First-principles data

r²SCAN gives FeCo2B4 (Immm, #71) a lattice constant a of 2.929 Å, a b of 2.950 Å, a lattice parameter c of 12.30 Å, a theoretical density of 6.779 g/cm3, an average nearest-neighbor distance ⟨d_NN⟩ of 1.901 Å and an average distance from Fe to its 12 nearest neighbors of 2.285 Å.
r2SCAN+D4 predicts that an InAuSb2(11-20) slab (P3m1, #156) (t_film = 8.6 Å) (remark: doubtful) has a work function φ of 4.49 eV.